DFT-HSE06 gives a N atom occupying a Se lattice site (site 2 of 3) in Mo3S5Se3Ti (space group Cm, #8) (substituted fraction x = 1/6) an electronic density of states near the Fermi level (within about 0.4 eV) of 0.194 states/eV per atom.
r2SCAN+SOC predicts that CaCr2O6 (space group C2/m, #12) has a total magnetic moment per atom of 0.22 μ_B/atom.
DFT-PBEsol predicts that a Mg3YZn3(0001) slab (space group P63/m, #176) (4.5 Å thick layer) (remark: doubtful) has an electronic density of states near the Fermi level (within about 0.2 eV) of 0.573 states/eV per atom.
DFT-r2SCAN predicts that neutral La on the Ti site (site 2 of 3) in La4LiO12Ti3 (space group P-1, #2) (supercell size: 40 atoms) (remark: doubtful) has a net μ_spin per cell of 0.349 Bohr magnetons.
PBEsol+DMFT gives AlAs8Ga6Ti (space group P1, #1) (large pair separation) a highest long-lived on-site d-electron moment in the paramagnetic (PM) phase of 0.258 Bohr magnetons and a largest unscreened (instantaneous) d-shell local moment of 1.520 Bohr magnetons.
BEEF-vdW predicts that a Cd atom occupying an Al lattice site in AlAs5Ga6Sb2 (space group R3m, #160) (substituted fraction x = 1/4) (remark: doubtful: the moment doesn't fit the electron count, so bands are partly filled on this k-mesh) has a net μ_spin per cell of 0.631 Bohr magnetons and a largest local magnetic moment (spin contribution) of 0.070 Bohr magnetons.
DFT-PBEsol gives YZr4N4 (space group I4/m) an electronic density of states near the Fermi level (within about 0.4 eV) of 0.340 states/eV per atom.
DFT-HSE06 gives the (0001) surface of La2Pd6Zn (space group P-3m1) (11.7 Å film) (remark: doubtful: it includes the strain energy of another functional's geometry) a surface energy σ of 0.91 J/m².